HSE06 on r2SCAN geometries run on ZnO (P63mc) with As on 2.78% of the Zn sites (1.2×10²¹ cm⁻³), periodic array of neutral dopants, at the undoped r2SCAN lattice, site symmetry m, no spin-orbit coupling (remark: not checked against measurements; another form is close in energy, and other methods may prefer it) finished: calculated average in-gap impurity band energy relative to the VBM = 0.59 eV, calculated energy of the in-gap impurity band bottom with respect to the valence band edge = 0.38 eV, calculated energy above the VBM of the top of the impurity band in the bandgap = 0.70 eV, degree of filling of the impurity band in the forbidden gap = 100 %, degree of localisation on As of the impurity band in the gap = 16 %, projection of the in-gap impurity band onto the atoms adjacent to As = 64 %